compound	symmetry	system	functional	remark	result
amorphous InGaZnO4 (a-InGaZnO4)	-	Ga atom (bonded to 4 O; 3.02 Å from the defect) at interstitial H (charge +1; as a hydroxyl; nearest metals In at 2.6 Å, Ga at 2.7 Å, Zn at 2.7 Å, Zn at 2.8 Å and Ga at 3.0 Å)	HSE06 on r2SCAN geometries	such values missed their lab check; a learned potential made the glass	quadrupole coupling C_Q of ⁷¹Ga 24.8 MHz
a-HfO2 (6.7 OH/nm²)	-	C atom (in C3H7Cl2Si; bonded to 2 H and 2 C) of reacted Si(nPr)Cl3 (split into C3H7Cl2Si (on O) and Cl (on Hf)), adsorbed at a surface density of 0.84 × 10¹⁴ per cm²	PBEsol ΔSCF on r2SCAN+rVV10 geometries	not checked against measurements; one small patch, and a learned potential made the glass; other products may be lower	core-level C 1s binding-energy shift (relative to C bonded to 2 H and 2 C in gaseous Si(nPr)Cl3) -1.49 eV
alpha-quartz silicon dioxide	P3221, no. 154	pair made of a F-on-O substitution and a missing Si atom (FO–VSi), charge -3, atom: F with 1 Si at 1.58 Å, part of the defect	r2SCAN ΔSCF	such values missed their lab check, which had only other elements; an unsure alignment	core-level F 1s binding-energy shift (relative to F on O's site at charge +1) -6.01 eV; initial-state part of the F 1s shift (relative to F on O's site at charge +1) -6.20 eV
cyclo[CCHCHCHCH]_ads → cyclo[CCCHCHCH]_ads + H_ads at the ruthenium (10-11) surface	-	-	optB88-vdW//rev-vdW-DF2	the same calculation in rev-vdW-DF2 missed its lab check	activation barrier from the adsorbed reactant 0.62 eV
elemental silicon-I	-	N at a substitutional site (NSi), q = -1, N relaxed off-site, no electron–phonon scattering	r2SCAN + T-matrix and Boltzmann transport	this method missed its lab check on dopants that give free carriers; rough, as it's largely extrapolated to long waves	lattice thermal conductivity at 300 K (1e21 defects/cm³) 25.1 W/(m K)
Mo (molybdenum)	Im-3m, no. 229	unsupported 1.42-nm-thick nanosheet with (100) faces, made, 9 ML thick	r²SCAN	-	density of states at the Fermi level 0.856 states/(eV atom)